First-principles data

| formula | case | theory | remark | result |
|---|---|---|---|---|
| β-phase Si3N4 (0001) surface with areal densities of 6.0 NH2/nm² and 6.0 NH/nm² | band of the symmetric N-C stretch of CH3 bonded to N (2 modes per cell) at the reacting site before the step N-Hf(NH2)(NMe2)2* + NH3 → N-Hf(NH2)2(NMe2)* + HNMe2 (earlier: Hf(NMe2)4 binds at N-H and loses NMe2 as HNMe2, then NH3 replaces the grafted group's NMe2 with NH2, releasing HNMe2), 1.5 nm² cell | PBEsol | not checked against measurements | infrared band strength per cell for out-of-plane polarisation 22 km/mol |
| a-SiO2 with 4.1 surface OH sites per nm² | band of the antisymmetric Si-O stretch of OH bonded to Si (mixed with the bend of OH bonded to Si; one mode per cell) at the reacting site before the step O-H* + HfCl4 → O-HfCl3* + HCl, 1.5 nm² cell | r²SCAN+rVV10 | not checked against measurements; one small patch, and a learned potential made the glass | infrared band strength per cell for out-of-plane polarisation 16 km/mol |
| 4H-SiC(0001), with one OH on each top Si atom | band of the bend of OH bonded to Si (mixed with the Si-O stretch of OH bonded to Si; the lower in wavenumber of 2 such; one mode per cell) at the reacting site after the step O-H* + SiMe3(NMe2) → O-SiMe3* + HNMe2, 1.0 nm² cell | PBEsol | not checked against measurements; an idealized termination; the product may have lower forms; rough, from few k-points | in-plane infrared intensity I_x + I_y per cell 54 km/mol |
| bare AlN(10-10) | band of the C-H stretch of CH3 bonded to N (the 2nd highest in wavenumber of 6 such; 2 modes per cell) at the reacting site after the step Hf(NMe2)4 → Hf(NMe2)3* + NMe2*, 0.9 nm² cell | HSE06-D3(BJ) | not checked against measurements; this method's intensities are noisy here, and weak ones by twofold or more; the product may have lower forms | infrared band strength per cell for out-of-plane polarisation 0.3 km/mol |
| otherwise unpassivated Si(001)-2×1 surface | band of the bend of SiH bonded to three Si (4 modes per cell) at the reacting site before the step H* + H* → H2(g) (at the two atoms of one dimer (Si-H and Si-H)), 2.4 nm² cell | r²SCAN+rVV10 | not checked against measurements | infrared band strength per cell for out-of-plane polarisation 0.3 km/mol |
| Ir(111) (clean) | band of the C-H stretch of CH3 bonded to N (the lower in wavenumber of 2 such; 3 modes per cell) at the reacting site after the step Ti(NMe2)4 → Ti(NMe2)3* + NMe2*, 1.0 nm² cell | PBEsol | not checked against measurements; the product may have lower forms | infrared band strength per cell for out-of-plane polarisation 0.9 km/mol |
| bare Mo(110) | band of the antisymmetric C-H stretch of CH3 bonded to three Mo (the higher in wavenumber of 2 such; one mode per cell) at the reacting site after the step AlMe3 → AlMe2* + Me*, 1.1 nm² cell | PBEsol | not checked against measurements; the product may have lower forms | infrared band strength per cell for out-of-plane polarisation 0.3 km/mol |
| bare a-InGaZnO4 (amorphous InGaZnO4) surface | band of the antisymmetric deformation of CH3 bonded to Al (4 modes per cell) at the reacting site before the step AlMe2* → AlMe* + Me* (earlier: AlMe3 monomer dissociates at its bond to Me), 1.2 nm² cell | PBEsol | not checked against measurements; one small patch, and a learned potential made the glass | infrared band strength per cell for out-of-plane polarisation 6.2 km/mol |
| ruthenium(0001) carrying a quarter monolayer of oxygen in hcp hollows, (2×2) | band of the Hf-N stretch of N bonded to two C and Hf (mixed with the rock of CH3 bonded to N; the higher in wavenumber of 2 such; one mode per cell) at the reacting site after the step Hf(NMe2)4 → Hf(NMe2)3* + NMe2*, 1.0 nm² cell | r²SCAN+rVV10 | not checked against measurements; the product may have lower forms | infrared band strength per cell for out-of-plane polarisation 0.0 km/mol |
| bare Rh(111) | band of the rock of CH2 bonded to C and two Rh (one mode per cell) at the reacting site before the step Et* + H* → C2H6 (earlier: C2H6 dissociates at a bond to H), 1.0 nm² cell | r²SCAN+rVV10 | not checked against measurements | infrared band strength per cell for out-of-plane polarisation 0.1 km/mol |
| hydroxylated α-Al2O3(0001), with 15.3 bridging OH per nm² | band of the O-H stretch of weakly hydrogen-bonded OH bonded to two Al (one mode per cell) at the reacting site after the step O-MoCl4* + H2O → O-MoCl3(OH)* + HCl (earlier: MoCl5 binds at O-H and loses Cl as HCl), 1.4 nm² cell | PBEsol | not checked against measurements; the product may have lower forms | infrared band strength per cell for out-of-plane polarisation 64 km/mol |
| Al(111) (clean) | band of the bend of CH bonded to two C and Ru (the 6th highest in wavenumber of 6 such; 3 modes per cell) at the reacting site after the step RuCp2 → Ru(C5H5)* + C5H5*, 1.1 nm² cell | PBEsol | not checked against measurements; the product may have lower forms | infrared band strength per cell for out-of-plane polarisation 43 km/mol |